## N dangling bond (backed by two Ga and one Al) near the interface of Si3N4 on the polar faces of Al0.25Ga0.75N, 1.0 Å into the Al0.25Ga0.75N from interface 2, the N face, (000-1), of Al0.25Ga0.75N against Si3N4, total charge 0, reaction: N-H + H′2 → N-H′ + HH′
r²SCAN results
remark: one path at one site in one model; an end point may not be fully relaxed; the path dips below its end; not checked against measurements
reaction energy (final less initial state): 0.00 eV

## an As dangling bond (backed by one As, one Ga and one In) near the interface of Al2O3 on As-terminated In0.5Ga0.5As(001), 1.4 Å into the In0.5Ga0.5As from interface 2, the lower As-terminated (001) face of In0.5Ga0.5As against Al2O3, total charge 0, reaction: among the atoms of As• + HCl, a step that breaks As-H and forms As-H
r2SCAN+rVV10 results
remark: one path at one site in one model; not checked against measurements
reaction energy (final less initial state): -0.12 eV